Computed values

1. Co4GeSc5 (space group P4/mmm): DFT (LDA) magnetic moment 0.00 μB per atom
2. VSnO4 (space group Pmn21): DFT (LDA) magnetic moment 0.17 μB per atom